crystal; symmetry; system; method; N_broken/N_bulk for bonds no longer than 3.38 Å in the ideal cut [%]; ratio of undercoordinated to total atoms Nuc/N_tot for the ideal bulk truncation [%]
aluminum; Fm-3m; freestanding 2.41-nm-diameter nanowire oriented along the [111] direction, 199 atoms/cell; r2SCAN meta-GGA; 12; 39